Simulation summary

Q: What does DD-PBE0 on HSE06 geometries give for a Rh dopant on an Al site in sapphire (aluminium oxide) (-3 charge state, S = 1/2, symmetry close to C1) (remark: this charge is never the stable one)?
A: The summed spin population Σρ(Al) is -0.01 electrons, the summed spin population Σρ(O) is 0.15 electrons and the summed spin population Σρ(Rh) is 0.86 electrons.